Q: What does DFT (r2SCAN) give for substitutional Ir ($\mathrm{Ir_{Ge}}$) in alpha-germanium (neutral charge state with 1 unpaired electron)?
A: The Ir–Ge distance to the 4 nearest Ge neighbors is 2.38 Å and the Ir–Ge bond-stretching stiffness for each of the 4 Ge atoms closest to Ir is 10.3 eV/Å².